{"compound": "PtMo₃B₄", "space_group": "Pmmm", "method": "OFR2", "DOS near EF (about ±0.2 eV) [states/eV per atom]": 0.480}